SrS₃ (P4̄2₁m), Br_S, Wyckoff position 4e at (0.18, 0.68, 0.47); r2SCAN with HSE06 band edges; free-to-bound emission linewidth at 300 K (hole capture in charge state -1) 0.42 eV
Zn₄Te₃Se (P4̄3m), Se_Zn; r2SCAN+rVV10 with HSE06 band edges; free-to-bound emission linewidth at 300 K (hole capture in charge state -2) 0.42 eV
Ge₂SiAs₃ (C2/m), V_As, Wyckoff site 4i, x = 0.34, y = 0, z = 0.95; r2SCAN+rVV10 with HSE06 band edges; FWHM at 300 K of the luminescence from electron capture by a centre of charge 0 0.27 eV
beta-InSe, F_Se; r2SCAN+rVV10 with HSE06 band edges (remark: further charges may be stable); free-to-bound emission linewidth at 300 K (hole capture in charge state -1) 0.33 eV
CuTiPSe₅ (P1̄), Mg_Cu, Wyckoff site 2i, x = 0.04, y = 0.35, z = 0.37; r2SCAN+rVV10 with HSE06 band edges; FWHM at 300 K of the luminescence from electron capture by a centre of charge +1 0.22 eV
Gd2S3-type Y₂O₃, V_Y, Wyckoff position 4c at (0.18, 0.25, 0.2); r2SCAN with HSE06 band edges (remark: further charges may be stable); FWHM at 300 K of the luminescence from electron capture by a centre of charge -2 0.69 eV
alpha-Mg₃As₂, Sc_Mg; r2SCAN with HSE06 band edges (remark: further charges may be stable); free-to-bound emission linewidth at 300 K (hole capture in charge state 0) 0.24 eV
Cu3SbSe3 (Pnma), Sb on Cu's site, site 4c at 0.21 0.25 0.05; r2SCAN with HSE06 band edges (remark: further charges may be stable); FWHM at 300 K of the luminescence from electron capture by a centre of charge +2 0.24 eV